Computed values

Within G0W0@r2SCAN, ScZr3N4 [R-3m] is found to have a hot-electron lifetime at 2 eV (G0W0) of 6.5 fs, a mean free path for inelastic scattering of 2 eV electrons at the G0W0 level of 5.3 nm, a mean free path for inelastic scattering of 5 eV electrons at the G0W0 level of 1.1 nm, a hot-hole lifetime at 2 eV (G0W0) of 6.2 fs and a hot-hole inelastic mean free path λh at 2 eV from one-shot GW of 4.8 nm.
monoclinic Zn₃Sr₂Ge [Cm, monoclinic] (start: r²SCAN) was studied in G0W0@r2SCAN, where its hot-electron lifetime at 2 eV (G0W0) equals 5.4 fs, its mean free path for inelastic scattering of 2 eV electrons at the G0W0 level equals 2.3 nm, its hot-hole lifetime at 2 eV (G0W0) equals 3.7 fs, its hot-hole inelastic mean free path λh at 2 eV from one-shot GW equals 1.6 nm and its mean free path for inelastic scattering of 5 eV electrons at the G0W0 level equals 0.9 nm.
Within G0W0@r2SCAN, tetragonal RhMg₂Sc₂ [I4/mmm, tetragonal] is found to have a hot-electron lifetime at 2 eV (G0W0) of 3.4 fs, a mean free path for inelastic scattering of 2 eV electrons at the G0W0 level of 0.79 nm, a mean free path for inelastic scattering of 5 eV electrons at the G0W0 level of 0.4 nm, a hot-hole lifetime at 2 eV (G0W0) of 5.4 fs and a hot-hole inelastic mean free path λh at 2 eV from one-shot GW of 3.1 nm.
Within G0W0@r2SCAN, orthorhombic ZrSi₂ [Fddd, orthorhombic] is found to have a hot-electron lifetime at 2 eV (G0W0) of 13.4 fs, a mean free path for inelastic scattering of 2 eV electrons at the G0W0 level of 8.3 nm, a mean free path for inelastic scattering of 5 eV electrons at the G0W0 level of 1.4 nm, a hot-hole lifetime at 2 eV (G0W0) of 8.3 fs and a hot-hole inelastic mean free path λh at 2 eV from one-shot GW of 3.36 nm.
Within G0W0@r2SCAN, orthorhombic PtGe₂ [Pnnm, orthorhombic] is found to have a hot-electron lifetime at 2 eV (G0W0) of 10.5 fs, a mean free path for inelastic scattering of 2 eV electrons at the G0W0 level of 8.4 nm, a mean free path for inelastic scattering of 5 eV electrons at the G0W0 level of 2.6 nm, a hot-hole lifetime at 2 eV (G0W0) of 5.9 fs and a hot-hole inelastic mean free path λh at 2 eV from one-shot GW of 2.9 nm.
hexagonal Au₃Ac [P6₃/mmc, hexagonal] was studied in G0W0@r2SCAN, where its hot-electron lifetime at 2 eV (G0W0) equals 8.6 fs, its mean free path for inelastic scattering of 2 eV electrons at the G0W0 level equals 4.5 nm, its mean free path for inelastic scattering of 5 eV electrons at the G0W0 level equals 1.2 nm, its hot-hole lifetime at 2 eV (G0W0) equals 9.6 fs and its hot-hole inelastic mean free path λh at 2 eV from one-shot GW equals 4.8 nm.
rhombohedral Pt₂Te₃ [R3̄m, rhombohedral] (start: r²SCAN) was studied in G0W0@r2SCAN, where its hot-electron lifetime at 2 eV (G0W0) equals 5.3 fs, its mean free path for inelastic scattering of 2 eV electrons at the G0W0 level equals 1.6 nm, its hot-hole lifetime at 2 eV (G0W0) equals 8.1 fs, its hot-hole inelastic mean free path λh at 2 eV from one-shot GW equals 2.7 nm and its mean free path for inelastic scattering of 5 eV electrons at the G0W0 level equals 1.3 nm.
Within G0W0@r2SCAN, tetragonal Ta₂ZrN [P4/nmm, tetragonal] is found to have a hot-electron lifetime at 2 eV (G0W0) of 6.63 fs, a mean free path for inelastic scattering of 2 eV electrons at the G0W0 level of 3.6 nm, a mean free path for inelastic scattering of 5 eV electrons at the G0W0 level of 0.7 nm, a hot-hole lifetime at 2 eV (G0W0) of 3.7 fs and a hot-hole inelastic mean free path λh at 2 eV from one-shot GW of 1.1 nm.
orthorhombic Zr₅Ge₂Bi₂ [Cmce, orthorhombic] was studied in G0W0@r2SCAN, where its hot-electron lifetime at 2 eV (G0W0) equals 5.7 fs, its mean free path for inelastic scattering of 2 eV electrons at the G0W0 level equals 1.46 nm, its mean free path for inelastic scattering of 5 eV electrons at the G0W0 level equals 0.4 nm, its hot-hole lifetime at 2 eV (G0W0) equals 7.1 fs and its hot-hole inelastic mean free path λh at 2 eV from one-shot GW equals 1.3 nm.
Within G0W0@r2SCAN, cubic Au₃Ta [Pm3̄m, cubic] (start: r²SCAN) is found to have a hot-electron lifetime at 2 eV (G0W0) of 2.1 fs, a mean free path for inelastic scattering of 2 eV electrons at the G0W0 level of 0.9 nm, a hot-hole lifetime at 2 eV (G0W0) of 5.8 fs, a hot-hole inelastic mean free path λh at 2 eV from one-shot GW of 2.6 nm and a mean free path for inelastic scattering of 5 eV electrons at the G0W0 level of 0.9 nm.
CaYZn4 [Imm2] was studied in G0W0@r2SCAN, where its hot-electron lifetime at 2 eV (G0W0) equals 4.6 fs, its mean free path for inelastic scattering of 2 eV electrons at the G0W0 level equals 2.0 nm, its mean free path for inelastic scattering of 5 eV electrons at the G0W0 level equals 0.6 nm, its hot-hole lifetime at 2 eV (G0W0) equals 2.5 fs and its hot-hole inelastic mean free path λh at 2 eV from one-shot GW equals 1.8 nm.
Within G0W0@r2SCAN, hexagonal Ni₃Nb₄ [P6/mmm, hexagonal] is found to have a hot-electron lifetime at 2 eV (G0W0) of 5.5 fs, a mean free path for inelastic scattering of 2 eV electrons at the G0W0 level of 1.7 nm, a mean free path for inelastic scattering of 5 eV electrons at the G0W0 level of 0.6 nm, a hot-hole lifetime at 2 eV (G0W0) of 4.5 fs and a hot-hole inelastic mean free path λh at 2 eV from one-shot GW of 0.9 nm.